With DFT-PBE, we obtain for Hf2ZrSnO8 (space group I-42m) a D_calc of 8.355 g/cm³, an avg. NN distance rNN of 2.045 angstrom, a lattice parameter a of 5.103 angstrom, a c-axis length of 10.61 angstrom, an average distance from Zr to its 4 nearest neighbors of 2.149 angstrom and an average distance from Sn to its 4 nearest neighbors of 2.001 angstrom. With GFN1-xTB (tight binding), we obtain for Si3Ge5 (space group P-43m) a mean atomic volume of 23.4 Å3/atom. Calculations on the (10-10) surface of Cd5MgS5Se (space group P31m) (18.6 Å film) with DFT-PBEsol yield a VBM depth below vacuum of 6.06 eV. Calculations on a PdK2Cl6(111) slab (space group Fm-3m) (23.0 Å thick film) with DFT-r2SCAN yield a VBM depth below vacuum of 7.19 eV. Calculations on a neutral missing zinc atom in ordered Mg0.75Zn0.25O (space group Cmmm) (32 atoms/cell) with DFT-r2SCAN yield a net magnetic moment of the simulation cell (spin only) of 2 μB and a maximum atom-resolved spin moment of 0.217 μB. With DFT-PBE, we obtain for an ordered GeS0.2Te0.8(010) slab (space group Cm) (4.2 Å thick film) a surface energy γ of 0.17 J/m2. With rev-vdW-DF2, we obtain for CdI2-type HfSe2 (remark: doubtful: it includes the strain energy of another functional's geometry) a formation energy from the elements of -1.35 eV per atom. With DFT-PBEsol, we obtain for a SnPb4Te5(11-20) slab (space group R-3m) (4.5 Å thick film) a CBM depth below vacuum of 3.71 eV. Calculations on a zinc atom occupying a lithium lattice site (site 2 of 2) in Li3PSe4 (space group I-42m) (1/12 substitution) with DFT-PBE yield a lattice parameter a of 5.922 angstrom, a c-axis length of 10.79 angstrom, an average distance from the dopant site to its 4 nearest neighbors of 2.489 angstrom and a lattice volume change on a per-atom basis of 0.081 %. Calculations on WNbV2O8 (space group Imm2) with DFT-PBEsol (remark: doubtful) yield a maximum atom-resolved spin moment of 1.290 μB. Calculations on a (10-10) film of ZnO (about 11 Å thick) with DFT-PBE yield a VBM depth below vacuum of 5.81 eV. With PET-OMAD-S (machine-learned potential), we obtain for a Pt3Se4Te2(010) slab (space group C2/m) (3.9 Å thick film) a surface energy γ of 0.57 J/m2. With PET-MAD-S 1.6 (machine-learned potential), we obtain for an Al3CuLa(100) slab (space group I4mm) (4.3 Å thick film) a surface energy γ of 1.34 J/m2. With r2SCAN+D4, we obtain for the (10-10) surface of wurtzite CdTe (space group P63mc) (11.9 Å film) (remark: doubtful: it includes the strain energy of another functional's geometry) a surface energy γ of 0.31 J/m2. With r2SCAN+rVV10, we obtain for Se substituting for Te in SnSiTe (space group P4/nmm) (1 in 8) a lattice parameter a of 3.715 angstrom, a c-axis length of 10.74 angstrom, an average distance from the dopant site to its 4 nearest neighbors of 2.850 angstrom and a lattice volume change on a per-atom basis of -1.179 %. With DFT-PBEsol, we obtain for In3GaTe4 (space group P-1) a DOS within ~0.4 eV of EF of 0.416 states/eV per atom. Calculations on a neutral missing tin atom in D019 SnTi3 (space group P63/mmc) (24-atom host supercell, Sn-rich regime) with DFT (LDA) (remark: doubtful: it includes the strain energy of another functional's geometry) yield a formation energy of 4.26 eV. Calculations on an atomically thin sheet of 2H-GaS (1 ML) with r2SCAN+D3(BJ) yield a reciprocal of the direction-averaged inverse hole effective mass of 3.877 m_0. Calculations on an Al2NiRh(110) slab (space group P4/mmm) (6.3 Å thick film) with DFT-PBE yield a surface energy γ of 1.62 J/m2. Calculations on the (100) surface of TiSiO4 (space group Pmn21) (7.0 Å film) with MACE-MPA-0 (machine-learned potential) yield a surface energy γ of 1.59 J/m2. Calculations on the (010) surface of Pb3Sn2S5 (space group C2/m) (11.7 Å film) with DFT (LDA) yield a theoretical energy gap of 0.92 eV. With DFT-PBE, we obtain for Mo2WTa2 (space group C2/m) a separation of the closest pair of atoms of 2.749 angstrom. With DFT-PBEsol, we obtain for ordered Cd0.5Hg0.5S (space group P-4m2) a Debye temperature from elastic constants of 187.0 K. With MEAM (force field), we obtain for the (001) surface of Pd (space group Fm-3m) (17.4 Å film) a surface energy γ of 1.73 J/m2. In experiments on Pd (fcc, Fm-3m), the mean surface energy is 2.1 J/m².